HSE run on free-standing monolayer 2H-WS2 with C replacing S next to a vacancy of S in the opposite S plane (remark: not checked against measurements) finished: formation energy when neutral (from graphite and α-S) = 5.74 eV
rev-vdW-DF2 run on an adatom of Ni on free-standing monolayer 1T-HfSe2 (remark: not checked against measurements) finished: formation energy when neutral (from fcc Ni) = 0.62 eV
r2SCAN+rVV10 run on Cl-for-Se substitution in a freestanding 2H-phase MoSe2 monolayer (remark: not checked against measurements) finished: formation energy when neutral (from Cl2 gas and solid Se) = 0.68 eV
HSE run on free-standing monolayer 2H-MoS2 with F replacing S next to a vacancy of S in the opposite S plane (remark: a lower bound, as the guest's own compounds aren't counted; not checked against measurements) finished: formation energy when neutral (Mo-rich, with F from F2 gas) = -0.66 eV, formation energy when neutral (S-rich, with F from F2 gas) = 2.26 eV
rev-vdW-DF2 run on 1T-SnSe2 (monolayer, free-standing), defect: Bi adatom (remark: depends on the cell's size; not checked against measurements) finished: formation energy when neutral (from solid Bi) = 0.29 eV
r2SCAN+rVV10 run on Ge on Se's site in free-standing monolayer InSe (remark: not checked against measurements) finished: formation energy when neutral (from diamond-structure Ge and solid Se) = 2.98 eV
HSE run on H on Se's site in free-standing monolayer 1T-ZrSe2 (remark: depends on the cell's size; a lower bound, as the guest's own compounds aren't counted; not checked against measurements) finished: formation energy when neutral (Zr-rich, with H from H2 gas) = -0.05 eV, formation energy when neutral (Se-rich, with H from H2 gas) = 2.30 eV
HSE run on vanadium on W's site beside a vacancy of Se in free-standing monolayer 2H-WSe2 (remark: a hybrid suits the metal reservoir poorly; a lower bound, as the guest's own compounds aren't counted; not checked against measurements) finished: formation energy when neutral (W-rich, with V from bcc V) = 1.63 eV, formation energy when neutral (Se-rich, with V from bcc V) = 0.66 eV
r2SCAN+rVV10 run on Zr on Mo's site beside a vacancy of Te in free-standing monolayer 2H-MoTe2 (remark: not checked against measurements) finished: formation energy when neutral (from hcp Zr, bcc Mo and solid Te) = 1.20 eV
HSE run on Sc adatom on a freestanding h-BN monolayer (remark: not checked against measurements) finished: formation energy when neutral (from hcp Sc) = 3.51 eV
r2SCAN+rVV10 run on Au_ad on free-standing monolayer PdS2 (pentagonal) (remark: not checked against measurements) finished: formation energy when neutral (from fcc Au) = 2.32 eV
r2SCAN+rVV10 run on Zr substituting for Hf in free-standing monolayer 1T-HfS2 (remark: a lower bound, as the guest's own compounds aren't counted; not checked against measurements) finished: formation energy when neutral (Hf-rich, with Zr from hcp Zr) = 0.03 eV, formation energy when neutral (S-rich, with Zr from hcp Zr) = -5.18 eV
r2SCAN+rVV10 run on Pt substituting for Se in free-standing monolayer 1T-PtSe2 (remark: depends on the cell's size; not checked against measurements) finished: formation energy when neutral (from fcc Pt and solid Se) = 2.00 eV, formation energy when neutral (Pt-rich) = 1.47 eV, formation energy when neutral (Se-rich) = 3.07 eV
rev-vdW-DF2 run on N on S's site in free-standing monolayer SnS (puckered) (remark: a lower bound, as the guest's own compounds aren't counted; not checked against measurements) finished: formation energy when neutral (Sn-rich, with N from N2 gas) = 1.76 eV, formation energy when neutral (S-rich, with N from N2 gas) = 2.60 eV
HSE run on adatom of Ge on free-standing puckered monolayer GeSe (remark: the same atoms are lower as another defect; not checked against measurements) finished: formation energy when neutral (from diamond-structure Ge) = 1.57 eV, formation energy when neutral (Ge-rich) = 1.57 eV, formation energy when neutral (Se-rich) = 1.93 eV
rev-vdW-DF2 run on O2 on S's site in free-standing monolayer 1T-ZrS2 (remark: the same atoms are lower as another defect; a lower bound, as the guest's own compounds aren't counted; not checked against measurements) finished: formation energy when neutral (Zr-rich, with O from O2 gas) = -6.29 eV, formation energy when neutral (S-rich, with O from O2 gas) = -3.94 eV
r2SCAN+rVV10 run on an adatom of H on free-standing monolayer GeS (puckered) (remark: not checked against measurements) finished: formation energy when neutral (from H2 gas) = 1.14 eV
rev-vdW-DF2 run on substitutional O at an inner N site in a freestanding MoSi2N4 monolayer (remark: depends on the cell's size; not checked against measurements) finished: formation energy when neutral (from O2 gas and N2 gas) = -0.57 eV
r2SCAN+rVV10 run on Rh on Pt's site in free-standing monolayer 1T-PtS2 (remark: a lower bound, as the guest's own compounds aren't counted; not checked against measurements) finished: formation energy when neutral (Pt-rich, with Rh from fcc Rh) = 0.65 eV, formation energy when neutral (S-rich, with Rh from fcc Rh) = -0.46 eV
rev-vdW-DF2 run on an adatom of N on the S face on free-standing monolayer MoSSe (Janus 2H) (remark: the same atoms are lower as another defect; not checked against measurements) finished: formation energy when neutral (from N2 gas) = 3.47 eV
HSE run on Zn on Sn's site in free-standing monolayer SnO (remark: not checked against measurements) finished: formation energy when neutral (from hcp Zn and α-Sn) = 0.05 eV
rev-vdW-DF2 run on F on Se's site in free-standing monolayer PdSe2 (pentagonal) (remark: not checked against measurements) finished: formation energy when neutral (from F2 gas and solid Se) = -0.80 eV
HSE run on Au substituting for S in free-standing monolayer 1T-SnS2 (remark: depends on the cell's size; not checked against measurements) finished: formation energy when neutral (from fcc Au and α-S) = 2.41 eV